The Al recoil in AlSb (aluminum antimonide) in F-43m (individual trajectory, 144-atom cell, T = 0 K, struck atom bound to 4 Sb atoms and given 13.1 eV of kinetic energy, directed about 3° from [111] and 3° from the direction of a bonding partner, Sb atom 2.7 Å forward along the recoil axis at a lateral offset of 0.1 Å) was studied in DFT (r2SCAN) (remark: not checked against measurements), where its stored energy E_stored of the displacement damage after structural relaxation equals 4.65 eV.